Simulation summary

Within r2SCAN, Y₄Ru₂Au (space group No. 166) is found to have a real part of the dielectric function at 633 nm of -6.1 and an Im(ε) at 633 nm of 19. Rb₂VS₃ (space group No. 63) was studied in r²SCAN+rVV10, where its rubidium electric field gradient (Vzz) equals -4.02 ×10²¹ V/m², its asymmetry parameter of the electric field gradient at Rb equals 0.92, its size of the Rb NMR quadrupolar coupling CQ equals 13.0 MHz, its highest zero-field quadrupole resonance frequency of the Rb nuclei equals 7.36 MHz, its vanadium electric field gradient (Vzz) equals 8.37 ×10²¹ V/m² and its asymmetry parameter of the electric field gradient at V equals 0.00.